First-principles data

crystal	theory	remark	ΔE (surface-bond-breaking vs lowest-energy intact configuration) [eV]
cobalt cluster containing 5 atoms on alpha-cristobalite SiO2(101), single silanol density 4.9 per nm²	r²SCAN+rVV10	this method missed its lab check; reactions weren't searched for, so a lower one may exist	-0.26
Re_3/GaAs(110) (clean surface)	r²SCAN+rVV10	this method missed its lab check; reactions weren't searched for, so a lower one may exist	-0.93
4-atom titanium cluster supported on β-Si3N4(10-10) bearing 4.5 NH2 and 4.5 NH per square nanometre	r²SCAN+rVV10	this method missed its lab check; reactions weren't searched for, so a lower one may exist	-4.07
a 2-atom Nb cluster on bare rutile TiO2(110)	r²SCAN+rVV10	depends on the slab's thickness; this method missed its lab check; reactions weren't searched for, so a lower one may exist	-1.70
a 3-atom Al cluster on bare RuO2(110)	PBEsol	the slab's magnetism may be an artefact; the same calculation in r2SCAN+rVV10 missed its lab check; reactions weren't searched for, so a lower one may exist	-2.79
a 2-atom Re cluster on θ-TaN(0001), with a full layer of NH in the places of the next N	PBEsol	an idealized termination; the same calculation in r2SCAN+rVV10 missed its lab check; reactions weren't searched for, so a lower one may exist	-3.61
Mn_4/InP(110) (clean surface)	r²SCAN+rVV10	this method missed its lab check; reactions weren't searched for, so a lower one may exist	-0.79
a 4-atom Al cluster on monolayer 1T-SnS2	r²SCAN+rVV10	this method missed its lab check; reactions weren't searched for, so a lower one may exist	-5.27
5-atom Fe cluster on TiN(111) capped by 1 ML NH occupying the N sites of the following layer	r²SCAN+rVV10	an idealized termination; this method missed its lab check; reactions weren't searched for, so a lower one may exist	-2.39